Simulation summary

When K2PbSnO3 in P21 is calculated with PBEsol, at 0 K, by one route, the spontaneous polarization P$_s$ is 4.5 μC/cm2.